Simulation summary

the wet-etch step in which HF in water breaks the SiHF-Si bond on a Si(100)-like edge of the H-capped Si10 cage (associative pathway, 3 additional explicit waters, etchant concentration 1 mol/L) was studied in LC-ωPBE-D3(BJ)/SMD//B3LYP-D4 (remark: this method missed its lab check), where its Gibbs free energy of association of the separated reactants into the reactant complex at 25 °C equals 27.4 kJ mol⁻¹, its Gibbs free energy of the first intermediate (adduct) relative to the separated reactants at 25 °C equals 28.0 kJ mol⁻¹, its free energy of the second transition state (Si–Si bond breaking) with respect to the isolated reactants at 25 °C equals 87.0 kJ mol⁻¹, its free energy of intermediate 2, with the bond cleaved and a new group on the centre, relative to the isolated reactants at 25 °C equals 81.2 kJ mol⁻¹ and its ΔG of the product complex vs. separated reactants (25 °C) equals -40.5 kJ mol⁻¹. the aqueous cleavage of the Si-O bond of Si(OSiH3)2F-OSiH3 (a cluster model of SiO2) by NH3 (3 further explicit waters, etchant at 1 mol/L, associative path) was studied in ωB97M-V/C-PCM//B3LYP-D4 (remark: this method missed its lab check), where its Gibbs free energy of association of the separated reactants into the reactant complex at 25 °C equals 33.9 kJ mol⁻¹, its ΔG of TS1 for Si-N bond formation at 25 °C with respect to the separate reactants equals 64.2 kJ mol⁻¹, its Gibbs free energy of the first intermediate (adduct) relative to the separated reactants at 25 °C equals 31.6 kJ mol⁻¹, its relative free energy of TS2 at 25 °C (Si-O bond formation, separated reactants taken as zero) equals 66.6 kJ mol⁻¹, its Gibbs free energy change from the separated reactants to the second intermediate, an adduct, at 25 °C equals 50.4 kJ mol⁻¹ and its Gibbs free energy of TS3 (3 H transfers) relative to the separated reactants at 25 °C equals 86.0 kJ mol⁻¹. Within ωB97M-V/SMD//B3LYP-D4, Ge-Ge scission by HF<sub>2</sub>⁻(aq) (Ge model cluster: Ge(GeH<sub>3</sub>)F<sub>2</sub>-GeH<sub>3</sub>) (associative pathway, 3 additional explicit waters, etchant concentration 1 mol/L) (remark: this method missed its lab check) is found to have a Gibbs free energy of association of the separated reactants into the reactant complex at 25 °C of 16.0 kJ mol⁻¹, a Gibbs free energy of the first intermediate (adduct) relative to the separated reactants at 25 °C of 15.4 kJ mol⁻¹, a free energy of intermediate 2, with the bond cleaved and a new group on the centre, relative to the isolated reactants at 25 °C of 115.0 kJ mol⁻¹, a Gibbs free energy of TS3 (2 H transfers) relative to the separated reactants at 25 °C of 117.0 kJ mol⁻¹ and a ΔG of the product complex vs. separated reactants (25 °C) of -12.6 kJ mol⁻¹. Within ωB97M-V/C-PCM//B3LYP-D4, the wet-etch step in which HF in water breaks the Ge-Cl bond of Ge(OH)<sub>3</sub>-Cl (associative pathway, 3 additional explicit waters, etchant concentration 1 mol/L) (remark: this method missed its lab check) is found to have a Gibbs free energy of association of the separated reactants into the reactant complex at 25 °C of 19.3 kJ mol⁻¹, a ΔG‡(TS1) vs. separated reactants (Ge–F formation + H transfer, 25 °C) of 35.6 kJ mol⁻¹, a Gibbs free energy of the first intermediate (adduct) relative to the separated reactants at 25 °C of 10.6 kJ mol⁻¹, a Gibbs energy ΔG of transition state 2 (transfer of hydrogen) relative to the infinitely separated reactants at 25 °C of 7.9 kJ mol⁻¹, a Gibbs free energy change from the separated reactants to the second intermediate, an adduct, at 25 °C of 1.4 kJ mol⁻¹ and a ΔG of the product complex vs. separated reactants (25 °C) of 20.8 kJ mol⁻¹. Si–O bond cleavage in Si(OSiH<sub>3</sub>)(OH)<sub>2</sub>-OSiH<sub>3</sub> (a cluster model of SiO<sub>2</sub>) by H<sub>2</sub>SO<sub>4</sub> in aqueous solution (reactants plus 3 explicit H2O, preformed etchant complex conc. 1 M, associative mechanism) was studied in PBE0-D3(BJ)/SMD//B3LYP-D4 (remark: this method missed its lab check), where its Gibbs free energy of association of the separated reactants into the reactant complex at 25 °C equals 8.1 kJ mol⁻¹, its free energy of activation from the separated reactants to the first transition state at 25 °C (Si–O bond formation with 2 hydrogen transfers) equals 68.6 kJ mol⁻¹, its Gibbs free energy of the intermediate (adduct) relative to the separated reactants at 25 °C equals 66.6 kJ mol⁻¹, its Gibbs energy at 25 °C of the second transition state, where the silicon–oxygen bond breaks, referenced to infinitely separated reactants equals 72.8 kJ mol⁻¹ and its ΔG of the product complex vs. separated reactants (25 °C) equals 34.6 kJ mol⁻¹. the aqueous cleavage of the Ge-O bond of Ge(OH)3-OGe(OH)3 (a cluster model of GeO2) by H2SO4 (3 further explicit waters, etchant at 1 mol/L, its parts already together, associative path) was studied in LC-ωPBE-D3(BJ)/SMD//B3LYP-D4 (remark: this method missed its lab check), where its Gibbs free energy of association of the separated reactants into the reactant complex at 25 °C equals 8.8 kJ mol⁻¹, its ΔG‡(TS1) vs. separated reactants (Ge–O formation + H transfer, 25 °C) equals 27.8 kJ mol⁻¹, its Gibbs free energy of the first intermediate (adduct) relative to the separated reactants at 25 °C equals 10.3 kJ mol⁻¹, its Gibbs free energy change from the separated reactants to the second intermediate, an adduct, at 25 °C equals 35.7 kJ mol⁻¹, its ΔG(INT3, adduct) vs. separated reactants at 25 °C equals 39.5 kJ mol⁻¹ and its ΔG of the product complex vs. separated reactants (25 °C) equals 21.1 kJ mol⁻¹. the oxidation of the Si-Si linkage in Si(OH)<sub>2</sub>F-SiH<sub>3</sub> (a molecular model of silicon) in aqueous media with H<sub>2</sub>O<sub>2</sub> as the oxidant (with 3 extra water molecules treated explicitly, 1 mol L⁻¹ etchant, oxidation via a multistep mechanism) was studied in DLPNO-CCSD(T)/CBS//B3LYP-D4 plus ωB97M-V/SMD solvation (remark: this method missed its lab check), where its Gibbs free energy of association of the separated reactants into the reactant complex at 25 °C equals 21.0 kJ mol⁻¹, its Gibbs free energy of the intermediate (adduct) relative to the separated reactants at 25 °C equals 63.2 kJ mol⁻¹, its Gibbs energy at 25 °C of the second activated complex (formation of Si–O, scission of Si–Si and O–O, transfer of hydrogen) taking the separated reactants as zero equals 82.8 kJ mol⁻¹ and its ΔG of the product complex vs. separated reactants (25 °C) equals -541.9 kJ mol⁻¹. Within r2SCAN-D4/SMD//B3LYP-D4, the aqueous-phase attack of the HF<sub>2</sub>⁻ ion that cleaves the Si–N bond of Si(OH)F<sub>2</sub>-NHSiH<sub>3</sub> (a cluster representing silicon nitride) (associative pathway, 3 additional explicit waters, etchant concentration 1 mol/L) (remark: this method missed its lab check) is found to have a Gibbs free energy of association of the separated reactants into the reactant complex at 25 °C of 3.2 kJ mol⁻¹, a ΔG of TS1 for Si-F bond formation at 25 °C with respect to the separate reactants of 15.5 kJ mol⁻¹, a Gibbs free energy of the first intermediate (adduct) relative to the separated reactants at 25 °C of -9.8 kJ mol⁻¹, a Gibbs energy ΔG of transition state 2 (transfer of hydrogen) relative to the infinitely separated reactants at 25 °C of -6.3 kJ mol⁻¹, a Gibbs free energy change from the separated reactants to the second intermediate, an adduct, at 25 °C of -16.0 kJ mol⁻¹ and a ΔG of the product complex vs. separated reactants (25 °C) of -55.0 kJ mol⁻¹. Within r2SCAN-D4/SMD//B3LYP-D4, the aqueous cleavage of the Si-Si bond of Si(SiH3)(OH)2-SiH3 (a cluster model of silicon) by water (helped by ethylenediamine) (3 further explicit waters, etchant at 1 mol/L, associative path) (remark: this method missed its lab check) is found to have a Gibbs free energy of association of the separated reactants into the reactant complex at 25 °C of -11.0 kJ mol⁻¹, a free energy of activation from the separated reactants to the first transition state at 25 °C (Si–O bond formation with 2 hydrogen transfers) of 41.1 kJ mol⁻¹, a Gibbs free energy of the first intermediate (adduct) relative to the separated reactants at 25 °C of 20.7 kJ mol⁻¹, a free energy of the second transition state (Si–Si bond breaking) with respect to the isolated reactants at 25 °C of 26.9 kJ mol⁻¹, a free energy of intermediate 2, with the bond cleaved and a new group on the centre, relative to the isolated reactants at 25 °C of -8.3 kJ mol⁻¹ and a ΔG(TS3, H transfer) vs. separated reactants at 25 °C of -11.0 kJ mol⁻¹. the wet chemical oxidation of the In-As bond in InAs (cluster model In(OH)<sub>2</sub>(H<sub>2</sub>O)-AsH<sub>2</sub>) by aqueous Cl<sub>2</sub> (with 3 extra water molecules treated explicitly, 1 mol L⁻¹ etchant, oxidation via a multistep mechanism) was studied in ωB97M-V/C-PCM//B3LYP-D4 (remark: this method missed its lab check; includes the metal's uptake of water; the metal may hold too few waters), where its Gibbs free energy of association of the separated reactants into the reactant complex at 25 °C equals -8.1 kJ mol⁻¹, its Gibbs energy of the first transition state relative to the separated reactants (In-Cl forms, As-Cl forms and Cl-Cl breaks, 25 °C) equals 26.6 kJ/mol, its Gibbs energy of the intermediate relative to the separated reactants (with the bond whole and a new group other than water on the metal after the oxidant has split, 25 °C) equals -243.5 kJ/mol, its G<sub>rel</sub> of the second TS (In–As bond rupture with 3 H transfers, 25 °C, isolated reactants = 0) equals -225.6 kJ mol⁻¹ and its ΔG of the product complex vs. separated reactants (25 °C) equals -326.4 kJ mol⁻¹. Within ωB97M-V/C-PCM//B3LYP-D4, the aqueous cleavage of the Sn-O bond of Sn(OH)3-OZn(OH)(H2O)2 (a cluster model of an oxide of In, Ga, Zn or Sn, such as IGZO or ITO) by F⁻ (extra explicit waters: 3, etchant: 1 M, path: new group binds to the metal first) (remark: this method missed its lab check; includes the metal's uptake of water; the metal may hold too few waters; forms with a further bridge, which can be much lower, were left out) is found to have a Gibbs free energy of association of the separated reactants into the reactant complex at 25 °C of -99.0 kJ mol⁻¹, a ΔG of TS1 for Sn-F bond formation at 25 °C with respect to the separate reactants of -63.2 kJ mol⁻¹, a G(intermediate) − G(separated reactants) at 25 °C (bond intact, new non-aqua ligand on the metal) of -120.4 kJ mol⁻¹, a Gibbs energy at 25 °C of the second transition state, where the tin–oxygen bond breaks, referenced to infinitely separated reactants of -68.8 kJ mol⁻¹ and a ΔG of the product complex vs. separated reactants (25 °C) of -99.8 kJ mol⁻¹. the oxidation of the Si-Si linkage in SiHF<sub>2</sub>-SiH<sub>3</sub> (a molecular model of silicon) in aqueous media with H<sub>2</sub>O<sub>2</sub> as the oxidant (with 3 extra water molecules treated explicitly, 1 mol L⁻¹ etchant, oxidation via a multistep mechanism) was studied in ωB97M-V/SMD//B3LYP-D4 (remark: this method missed its lab check), where its Gibbs free energy of association of the separated reactants into the reactant complex at 25 °C equals 25.2 kJ mol⁻¹, its ΔG‡(TS1) vs. separated reactants (Si–O formation + H transfer, 25 °C) equals 34.5 kJ mol⁻¹, its Gibbs free energy of the intermediate (adduct) relative to the separated reactants at 25 °C equals 31.0 kJ mol⁻¹, its Gibbs energy at 25 °C of the second activated complex (formation of Si–O, scission of Si–Si and O–O, transfer of hydrogen) taking the separated reactants as zero equals 61.0 kJ mol⁻¹ and its ΔG of the product complex vs. separated reactants (25 °C) equals -517.4 kJ mol⁻¹. Within LC-ωPBE-D3(BJ)/SMD//B3LYP-D4, the aqueous cleavage of the Si-Si bond of SiH(OH)-SiH2 in the ring SiH(OH)(SiH2)3 (a cluster model of amorphous silicon) by OH⁻ (associative pathway, 3 additional explicit waters, etchant concentration 1 mol/L) (remark: this method missed its lab check) is found to have a Gibbs free energy of association of the separated reactants into the reactant complex at 25 °C of -13.4 kJ mol⁻¹, a ΔG of TS1 for Si-O bond formation at 25 °C with respect to the separate reactants of 37.6 kJ mol⁻¹, a Gibbs free energy of the first intermediate (adduct) relative to the separated reactants at 25 °C of 0.5 kJ mol⁻¹, a free energy of the second transition state (Si–Si bond breaking) with respect to the isolated reactants at 25 °C of 10.5 kJ mol⁻¹, a free energy of intermediate 2, with the bond cleaved and a new group on the centre, relative to the isolated reactants at 25 °C of -45.0 kJ mol⁻¹ and a Gibbs free energy of TS3 (2 H transfers) relative to the separated reactants at 25 °C of -31.6 kJ mol⁻¹. Within DLPNO-CCSD(T)/CBS//B3LYP-D4 plus ωB97M-V/SMD solvation, Si–O scission in SiH<sub>3</sub>-OH by HF<sub>2</sub>⁻(aq) (associative pathway, 3 additional explicit waters, etchant concentration 1 mol/L) (remark: this method missed its lab check) is found to have a Gibbs free energy of association of the separated reactants into the reactant complex at 25 °C of 18.4 kJ mol⁻¹, a free energy of activation from the separated reactants to the first transition state at 25 °C (Si–F bond formation with 2 hydrogen transfers) of 66.9 kJ mol⁻¹, a Gibbs free energy of the first intermediate (adduct) relative to the separated reactants at 25 °C of 31.6 kJ mol⁻¹, a ΔG(TS2, 2 H transfers) vs. separated reactants at 25 °C of 43.6 kJ mol⁻¹, a Gibbs free energy change from the separated reactants to the second intermediate, an adduct, at 25 °C of 15.6 kJ mol⁻¹ and a ΔG of the product complex vs. separated reactants (25 °C) of -9.8 kJ mol⁻¹. Within ωB97M-V/C-PCM//B3LYP-D4, hydrolysis of the Hf–O bond in the HfO<sub>2</sub> cluster model Hf(OH)<sub>3</sub>-OHf(OH)<sub>3</sub> by H2O in aqueous solution (3 extra explicit H2O, pure water, hydrolysis reaction) (remark: this method missed its lab check; includes the metal's uptake of water; the metal may hold too few waters; forms with a further bridge, which can be much lower, were left out) is found to have a Gibbs free energy of association of the separated reactants into the reactant complex at 25 °C of -156.7 kJ mol⁻¹, a Gibbs free energy of activation for Hf–O bond cleavage at 25 °C relative to the separated reactants of -89.4 kJ mol⁻¹ and a ΔG of the product complex vs. separated reactants (25 °C) of -106.4 kJ mol⁻¹. the hydrolysis of the Ge–F bond in [GeF<sub>4</sub>–F]⁻ by H2O in aqueous solution (in neat water with 3 additional explicit waters, associative route) was studied in LC-ωPBE-D3(BJ)/SMD//B3LYP-D4 (remark: this method missed its lab check), where its Gibbs free energy of association of the separated reactants into the reactant complex at 25 °C equals 26.4 kJ mol⁻¹, its ΔG of TS1 for Ge-O bond formation at 25 °C with respect to the separate reactants equals 33.8 kJ mol⁻¹, its Gibbs free energy of the first intermediate (adduct) relative to the separated reactants at 25 °C equals -23.0 kJ mol⁻¹, its Gibbs free energy change from the separated reactants to the second intermediate, an adduct, at 25 °C equals -5.7 kJ mol⁻¹, its Gibbs energy of the third activated complex (breaking of the Ge-F bond and transfer of H) minus that of the separated reactants at 25 °C equals 36.5 kJ mol⁻¹ and its ΔG of the product complex vs. separated reactants (25 °C) equals -0.7 kJ mol⁻¹. Within r2SCAN-D4/SMD//B3LYP-D4, the aqueous cleavage of the Si-O bond of SiF2-O in the ring SiF2O(SiH2O) (a cluster model of strained SiO2) by HF (3 further explicit waters, etchant at 1 mol/L, associative path) (remark: this method missed its lab check) is found to have a Gibbs free energy of association of the separated reactants into the reactant complex at 25 °C of 29.0 kJ mol⁻¹, a Gibbs free energy of the first intermediate (adduct) relative to the separated reactants at 25 °C of -35.8 kJ mol⁻¹, a Gibbs energy at 25 °C of the 2nd TS (Si–F bond formation, 2 hydrogen transfers) minus that of the separated reactants of -0.7 kJ mol⁻¹, a Gibbs free energy change from the separated reactants to the second intermediate, an adduct, at 25 °C of -51.2 kJ mol⁻¹, a ΔG(INT3, adduct) vs. separated reactants at 25 °C of -59.3 kJ mol⁻¹ and a Gibbs free energy of TS3 (Si-O bond cleavage) relative to the separated reactants at 25 °C of -49.0 kJ mol⁻¹. Within LC-ωPBE-D3(BJ)/SMD//B3LYP-D4, the aqueous cleavage of the Si-O bond of SiF3-OSi(OH)2F (a cluster model of SiO2) by OH⁻ (3 further explicit waters, etchant at 1 mol/L, associative path) (remark: this method missed its lab check) is found to have a Gibbs free energy of association of the separated reactants into the reactant complex at 25 °C of -27.9 kJ mol⁻¹, a Gibbs free energy of the first intermediate (adduct) relative to the separated reactants at 25 °C of -33.9 kJ mol⁻¹, a ΔG(TS2, 2 H transfers) vs. separated reactants at 25 °C of -37.6 kJ mol⁻¹, a Gibbs free energy change from the separated reactants to the second intermediate, an adduct, at 25 °C of -93.6 kJ mol⁻¹, a free energy of the Si–O bond-forming transition state TS3 relative to the isolated reactants at 25 °C of -51.8 kJ mol⁻¹ and a ΔG(INT3, adduct) vs. separated reactants at 25 °C of -64.6 kJ mol⁻¹. the aqueous cleavage of the Hf-O bond of Hf(OH)3-OAl(OH)2(H2O) (a cluster model of doped or mixed HfO2) by water (3 further explicit waters, in pure water, hydrolysis) was studied in PBE0-D3(BJ)/SMD//B3LYP-D4 (remark: this method missed its lab check; includes the metal's uptake of water; the metal may hold too few waters; forms with a further bridge, which can be much lower, were left out), where its Gibbs free energy of association of the separated reactants into the reactant complex at 25 °C equals -70.1 kJ mol⁻¹, its Gibbs free energy of activation for Hf–O bond cleavage at 25 °C relative to the separated reactants equals -15.8 kJ mol⁻¹ and its ΔG of the product complex vs. separated reactants (25 °C) equals -63.4 kJ mol⁻¹. the reaction of Si(NH<sub>2</sub>)<sub>2</sub>F-NHSiH<sub>3</sub> (SiN cluster model) with liquid water to break the Si-N bond (in neat water with 3 additional explicit waters, associative route) was studied in ωB97M-V/SMD//B3LYP-D4 (remark: this method missed its lab check), where its Gibbs free energy of association of the separated reactants into the reactant complex at 25 °C equals 17.6 kJ mol⁻¹, its ΔG of TS1 for Si-O bond formation at 25 °C with respect to the separate reactants equals 41.8 kJ mol⁻¹, its Gibbs free energy of the first intermediate (adduct) relative to the separated reactants at 25 °C equals 40.2 kJ mol⁻¹, its ΔG(TS2, 3 H transfers) vs. separated reactants at 25 °C equals 64.3 kJ mol⁻¹, its Gibbs free energy change from the separated reactants to the second intermediate, an adduct, at 25 °C equals -25.5 kJ mol⁻¹ and its ΔG(TS3, H transfer) vs. separated reactants at 25 °C equals 29.8 kJ mol⁻¹. Within PBE0-D3(BJ)/SMD//B3LYP-D4, the aqueous cleavage of the Sn-O bond of Sn(CH3)(OH)2-OSn(OH)2CH3 (a cluster model of a tin-oxo resist) by HF2⁻ (extra explicit waters: 3, etchant: 1 M, path: new group binds to the metal first) (remark: this method missed its lab check; includes the metal's uptake of water; the metal may hold too few waters; forms with a further bridge, which can be much lower, were left out) is found to have a Gibbs free energy of association of the separated reactants into the reactant complex at 25 °C of 8.1 kJ mol⁻¹, a ΔG(INT1) at 25 °C relative to separated reactants (scissile bond intact, incoming non-water ligand coordinated to the metal) of -15.7 kJ mol⁻¹, a relative free energy of TS2 at 25 °C (Sn-F bond formation, separated reactants taken as zero) of 4.8 kJ mol⁻¹, a Gibbs free energy change at 25 °C from the separated reactants to the second intermediate, with the bond intact and a new non-water ligand on the metal center of -38.5 kJ mol⁻¹, a Gibbs free energy of TS3 (2 H transfers) relative to the separated reactants at 25 °C of -10.5 kJ mol⁻¹ and a free energy of intermediate 3 with respect to the isolated reactants at 25 °C (bond not yet cleaved, metal bearing a new group other than water) of -38.5 kJ mol⁻¹. Within r2SCAN-D4/SMD//B3LYP-D4, the aqueous oxidation of the Si-Si bond of SiH(OSiH3)(SiH3)-SiH3 (a cluster model of silicon's native oxide) by HO2⁻ (with 3 extra water molecules treated explicitly, 1 mol L⁻¹ etchant, oxidation via a multistep mechanism) (remark: this method missed its lab check) is found to have a Gibbs free energy of association of the separated reactants into the reactant complex at 25 °C of 22.5 kJ mol⁻¹, a ΔG of TS1 for Si-O bond formation at 25 °C with respect to the separate reactants of 26.9 kJ mol⁻¹, a Gibbs free energy of the intermediate (adduct) relative to the separated reactants at 25 °C of -1.5 kJ mol⁻¹, a Gibbs energy at 25 °C of the second activated complex (formation of Si–O, scission of Si–Si and O–O, transfer of hydrogen) taking the separated reactants as zero of -13.3 kJ mol⁻¹ and a ΔG of the product complex vs. separated reactants (25 °C) of -526.0 kJ mol⁻¹. Within ωB97M-V/C-PCM//B3LYP-D4, the rupture of the Si–N bond of Si(NH<sub>2</sub>)<sub>2</sub>(OH)-NHSiH<sub>3</sub> (a model cluster for silicon nitride) by a water molecule with the aid of the F⁻ anion in aqueous solution (associative pathway, 3 additional explicit waters, etchant concentration 1 mol/L) (remark: this method missed its lab check) is found to have a Gibbs free energy of association of the separated reactants into the reactant complex at 25 °C of 20.4 kJ mol⁻¹, a ΔG of TS1 for Si-O bond formation at 25 °C with respect to the separate reactants of 80.3 kJ mol⁻¹, a Gibbs free energy of the first intermediate (adduct) relative to the separated reactants at 25 °C of 64.9 kJ mol⁻¹, a ΔG(TS2, 2 H transfers) vs. separated reactants at 25 °C of 64.8 kJ mol⁻¹, a Gibbs free energy change from the separated reactants to the second intermediate, an adduct, at 25 °C of 10.0 kJ mol⁻¹ and a ΔG(INT3, adduct) vs. separated reactants at 25 °C of 62.3 kJ mol⁻¹. Si–Si oxidation by HO<sub>2</sub>⁻(aq) in silicon modeled as the Si(OH)F<sub>2</sub>-SiH<sub>3</sub> cluster (with 3 extra water molecules treated explicitly, 1 mol L⁻¹ etchant, oxidation via a multistep mechanism) was studied in DLPNO-CCSD(T)/CBS//B3LYP-D4 plus ωB97M-V/SMD solvation (remark: this method missed its lab check), where its Gibbs free energy of association of the separated reactants into the reactant complex at 25 °C equals -29.4 kJ mol⁻¹, its free energy of activation from the separated reactants to the first transition state at 25 °C (Si–O bond formation with 2 hydrogen transfers) equals 12.5 kJ mol⁻¹, its Gibbs free energy of the intermediate (adduct) relative to the separated reactants at 25 °C equals -35.9 kJ mol⁻¹, its Gibbs energy at 25 °C of the second activated complex (formation of Si–O, scission of Si–Si and O–O, transfer of hydrogen) taking the separated reactants as zero equals -14.7 kJ mol⁻¹ and its ΔG of the product complex vs. separated reactants (25 °C) equals -598.5 kJ mol⁻¹. Within PBE0-D3(BJ)/SMD//B3LYP-D4, the aqueous cleavage of the Si-N bond of Si(OH)-NH at a corner of the cage Si4(NH)6, whose other corners bear H (a cluster model of silicon nitride) by water (direct reaction in pure water with 3 more waters included explicitly, no intermediate adduct) (remark: this method missed its lab check) is found to have a Gibbs free energy of association of the separated reactants into the reactant complex at 25 °C of -3.1 kJ mol⁻¹, a relative free energy of the TS (Si-O formation and Si-N cleavage, separated reactants = 0, 25 °C) of 52.9 kJ mol⁻¹ and a ΔG of the product complex vs. separated reactants (25 °C) of -92.6 kJ mol⁻¹. the aqueous cleavage of the Si-N bond of Si(NH2)3-N(CH3)SiH3 (a cluster model of SiCN) by acid hydrolysis with H3O⁺ (3 further explicit waters, etchant at 1 mol/L, associative path) was studied in LC-ωPBE-D3(BJ)/SMD//B3LYP-D4 (remark: this method missed its lab check), where its Gibbs free energy of association of the separated reactants into the reactant complex at 25 °C equals -28.6 kJ mol⁻¹, its ΔG of TS1 for Si-O bond formation at 25 °C with respect to the separate reactants equals -7.4 kJ mol⁻¹, its Gibbs free energy of the first intermediate (adduct) relative to the separated reactants at 25 °C equals -25.2 kJ mol⁻¹, its Gibbs energy ΔG of transition state 2 (transfer of hydrogen) relative to the infinitely separated reactants at 25 °C equals -1.7 kJ mol⁻¹, its Gibbs free energy change from the separated reactants to the second intermediate, an adduct, at 25 °C equals -8.8 kJ mol⁻¹ and its Gibbs free energy of TS3 (2 H transfers) relative to the separated reactants at 25 °C equals -2.7 kJ mol⁻¹. the aqueous-phase reaction of HF, aided by H<sub>3</sub>O⁺, with the silicon nitride model compound Si(NH<sub>2</sub>)F<sub>2</sub>-NHSiH<sub>3</sub> to break the Si–N bond (reactants plus 3 explicit H2O, preformed etchant complex conc. 1 M, associative mechanism) was studied in ωB97M-V/C-PCM//B3LYP-D4 (remark: this method missed its lab check), where its Gibbs free energy of association of the separated reactants into the reactant complex at 25 °C equals 14.8 kJ mol⁻¹, its ΔG‡(TS1) vs. separated reactants (Si–O formation + H transfer, 25 °C) equals 20.8 kJ mol⁻¹, its Gibbs free energy of the first intermediate (adduct) relative to the separated reactants at 25 °C equals -15.7 kJ mol⁻¹, its ΔG(TS2, 3 H transfers) vs. separated reactants at 25 °C equals -14.5 kJ mol⁻¹, its Gibbs free energy change from the separated reactants to the second intermediate, an adduct, at 25 °C equals -17.7 kJ mol⁻¹ and its ΔG(TS3, H transfer) vs. separated reactants at 25 °C equals -14.7 kJ mol⁻¹. hydrolysis of the Si–Ge bond in the SiGe cluster model SiH(GeH<sub>3</sub>)<sub>2</sub>-GeH<sub>3</sub> by H2O in aqueous solution (in neat water with 3 additional explicit waters, associative route) was studied in ωB97M-V/SMD//B3LYP-D4 (remark: this method missed its lab check), where its Gibbs free energy of association of the separated reactants into the reactant complex at 25 °C equals 20.8 kJ mol⁻¹, its Gibbs free energy of the first intermediate (adduct) relative to the separated reactants at 25 °C equals 119.6 kJ mol⁻¹, its free energy of intermediate 2, with the bond cleaved and a new group on the centre, relative to the isolated reactants at 25 °C equals 104.7 kJ mol⁻¹, its Gibbs free energy of TS3 (2 H transfers) relative to the separated reactants at 25 °C equals 111.6 kJ mol⁻¹ and its ΔG of the product complex vs. separated reactants (25 °C) equals -24.4 kJ mol⁻¹. Within ωB97M-V/C-PCM//B3LYP-D4, acid hydrolysis of the Ga–P bond in the GaP cluster model Ga(OH)<sub>2</sub>(H<sub>2</sub>O)-PH<sub>2</sub> by aqueous H<sub>3</sub>O⁺ (hydrolysis in 1 M etchant with 2 extra explicit solvent waters) (remark: this method missed its lab check; includes the metal's uptake of water; the metal may hold too few waters) is found to have a Gibbs free energy of association of the separated reactants into the reactant complex at 25 °C of -39.5 kJ mol⁻¹, a Gibbs energy of the first transition state relative to the separated reactants (3 H transfers, 25 °C) of 32.6 kJ/mol and a ΔG of the product complex vs. separated reactants (25 °C) of -24.1 kJ mol⁻¹. Within r2SCAN-D4/SMD//B3LYP-D4, the oxidation by aqueous H<sub>2</sub>O<sub>2</sub> of the Si-Si bond at a (100)-like Si(OH)<sub>2</sub>-Si edge site of the H-terminated Si10 cage model of silicon (with 3 extra water molecules treated explicitly, 1 mol L⁻¹ etchant, oxidation via a multistep mechanism) (remark: this method missed its lab check) is found to have a Gibbs free energy of association of the separated reactants into the reactant complex at 25 °C of 14.5 kJ mol⁻¹, a Gibbs free energy of the intermediate (adduct) relative to the separated reactants at 25 °C of 53.5 kJ mol⁻¹, a G(TS2) − G(separated reactants) at 25 °C (TS2: Si–O formation, Si–Si and O–O cleavage, 2 H transfers) of 43.7 kJ mol⁻¹ and a ΔG of the product complex vs. separated reactants (25 °C) of -496.9 kJ mol⁻¹. the aqueous cleavage of the B-N bond of B(OH)2-NHB(NH2)2 (a cluster model of boron nitride) by water (helped by H3PO4) (associative pathway, 3 additional explicit waters, etchant concentration 1 mol/L) was studied in ωB97M-V/SMD//B3LYP-D4 (remark: this method missed its lab check), where its Gibbs free energy of association of the separated reactants into the reactant complex at 25 °C equals -5.1 kJ mol⁻¹, its ΔG of TS1 for B-O bond formation at 25 °C with respect to the separate reactants equals 39.9 kJ mol⁻¹, its Gibbs free energy of the first intermediate (adduct) relative to the separated reactants at 25 °C equals 21.1 kJ mol⁻¹, its Gibbs free energy change from the separated reactants to the second intermediate, an adduct, at 25 °C equals 5.4 kJ mol⁻¹, its Gibbs free energy of TS3 (B-N bond cleavage) relative to the separated reactants at 25 °C equals 21.9 kJ mol⁻¹ and its ΔG of the product complex vs. separated reactants (25 °C) equals -25.5 kJ mol⁻¹. Within r2SCAN-D4/SMD//B3LYP-D4, F⁻ attack on the germanium model cluster GeF<sub>3</sub>-GeH<sub>3</sub> with Ge–Ge bond rupture in aqueous solution (associative pathway, 3 additional explicit waters, etchant concentration 1 mol/L) (remark: this method missed its lab check) is found to have a Gibbs free energy of association of the separated reactants into the reactant complex at 25 °C of 33.1 kJ mol⁻¹, a Gibbs free energy of the first intermediate (adduct) relative to the separated reactants at 25 °C of -15.3 kJ mol⁻¹, a relative free energy of TS2 at 25 °C (Ge-O bond formation, separated reactants taken as zero) of -0.4 kJ mol⁻¹, a Gibbs free energy change from the separated reactants to the second intermediate, an adduct, at 25 °C of -8.3 kJ mol⁻¹, a Gibbs energy of the third transition state relative to the separated reactants (Ge-Ge breaks and H transfer, 25 °C) of 112.7 kJ/mol and a Gibbs free energy of intermediate 3 (bond cleaved, new group on the central atom) relative to the separated reactants at 25 °C of 104.4 kJ mol⁻¹.